Simulation summary

crystal; space group; functional; hole effective mass mh* harmonically averaged over directions [m_e]
Cs₃AuTe; P6₃/mmc; rSCAN; 2.929